First-principles data

Al2La4O9 (P2_1/c, No. 14), La self-interstitial; DD-RSH-CAM; transition level above valence band (0/-1) 6.58 eV; transition level below conduction band (0/-1) 0.63 eV
ZrO2 (P4_2/nmc, No. 137), Fe replacing Zr; HSE06; emission width at 300 K (hole capture at charge -2) 0.68 eV
NiGe (P63/mmc), (0001) surface, ending in half a plane of Ge over Ni; r2SCAN; surface energy 2.02 J/m²
CaCrP2O8 (C2/m, No. 12); r2SCAN+U; net moment 0.17 μB per atom
marcasite-type RuAs2, (110) surface plane, As-terminated, with As and 2 Ru beneath; r2SCAN; tensile surface stress averaged over directions 2.2 N/m
Ba2CaB2O6 (C2/m, No. 12), Be replacing B; r2SCAN with HSE06 band edges (remark: further charges may be stable); emission width at 300 K (electron capture at charge 0) 0.72 eV
C6H8BKN4 (Cmc2_1, No. 36); r2SCAN+rVV10; exfoliation energy 11.3 meV/Å²; exfoliation energy 14 meV/atom; layer ionisation energy 6.02 eV; layer electron affinity 0.95 eV
Zr3Ru4In (R-3m), (01-12) surface, ending in 2 Ru over 2 Zr and, on the other side, ending in ZrIn over 2 Ru; r2SCAN; mean surface energy 2.56 J/m²; mean tensile surface stress averaged over directions 2.8 N/m
Ba3Te4O11 (P-1, No. 2), (010) surface plane, Ba-terminated, with O beneath, from the bulk band edges; r2SCAN; electron affinity 1.14 eV
Sr2ZnSbP (P21/m), C on Sb's site, in the growth that favours it most; r2SCAN+rVV10 with HSE06 band edges; formation energy with Fermi level at valence band top (charge 0) 3.84 eV; formation energy with Fermi level at valence band top (charge -1) 3.85 eV
TbKS2 (R-3m, No. 166), K self-interstitial; HSE06 (remark: 4f levels left out); transition level above valence band (+1/0) 3.13 eV; transition level below conduction band (+1/0) 0.06 eV
La4N2Se3 (C2/c, No. 15), N self-interstitial; r2SCAN+rVV10 with HSE06 band edges (remark: further charges may be stable); transition level above valence band (+3/+1) 0.81 eV; transition level below conduction band (+3/+1) 1.57 eV; transition level above valence band (+1/0) 1.32 eV; transition level below conduction band (+1/0) 1.06 eV; transition level above valence band (0/-1) 1.39 eV; transition level below conduction band (0/-1) 0.99 eV
InMg2CuS4 (I-42m, No. 121), (001) surface plane, terminated by half a layer of CuIn, with 2 S beneath; r2SCAN; mean surface energy 0.88 J/m²; empty surface states below conduction bottom 0.38 eV; mean tensile surface stress averaged over directions -0.1 N/m
H-LaBO3 (P2_1/m, No. 11), H in an interstitial position, growth conditions giving the lowest defect formation energy; r2SCAN with HSE06 band edges; formation energy with Fermi level in mid gap 1.51 eV
beta-VAgO3 (Cm, No. 8), O self-interstitial; r2SCAN with HSE06 band edges; transition level above valence band (0/-2) 1.82 eV; transition level below conduction band (0/-2) 1.03 eV
VMgLa2O6 (R-3, No. 148), (0001) surface plane, LaO3-terminated, with V beneath, from the bulk band edges; HSE06; ionization potential 4.70 eV